DFT results

According to HSE, Mg2TiIr5B2 [P4/mbm] (r2SCAN structure) has a ⟨vF⟩ of 7.18 ×10⁵ m/s.
At the HSE level, K4Au7Ge2 (potassium gold germanide) [#166] (structure optimized with r2SCAN) shows a ⟨vF⟩ of 6.24 ×10⁵ m/s.
At the GGA-PBEsol level, Sr3Al2Sn2 intermetallic [#71] (r²SCAN geometry, a < b < c setting) shows a ⟨vF⟩ of 4.84 ×10⁵ m/s.
At the r²SCAN level, cubic perovskite SrNbO3 [Pm-3m] (r2SCAN structure) shows a ⟨vF⟩ of 6.99 ×10⁵ m/s.